Computed values

[GGA-PBEsol] Li3TaSe3S (Cm, no. 8): formation energy = -1.0 eV atom⁻¹
[HSE06 hybrid DFT] KAgZrF6 (P312, no. 149), at 5 GPa: computed energy gap = 5.3 eV
[r2SCAN meta-GGA] BaAuSi2P3 (P2_1/m, no. 11): ε(0) = 15
[HSE12s] CaSc2AlO (P4/mmm, no. 123): atomic volume = 18 Å³ per atom
[HSE06 hybrid DFT] LaAuSO2 (P2_1, no. 4), -3.6% biaxial strain in the (001) plane, other dimensions held: computed lowest direct bandgap = 2.728 eV, strain energy per atom = 20.87 meV atom⁻¹, average in-plane normal stress (+ tensile, − compressive) = -4.852 GPa
[GGA-PBEsol] Ti2MoCu (Fm-3m): lowest optical phonon frequency at Γ (imaginary shown as negative) = 185.2 cm⁻¹, total EPC strength λ = 0.335, electron mean free path (EMFP) at 300 K = 5.522 nm
[GGA-PBEsol] Sn2OFI (Cmme, no. 67): atomic volume = 21 Å³ per atom
[GGA-PBEsol] BaPt3P (P4mm, no. 99): N(E) within ~0.2 eV of EF = 0.609 states/eV per atom, Hill-averaged shear modulus GH = 40.13 GPa, VRH-averaged elastic modulus E = 109.6 GPa, second-order elastic constant C11 = 173.0 GPa, second-order elastic constant C12 = 91.40 GPa, second-order elastic constant C13 = 130.6 GPa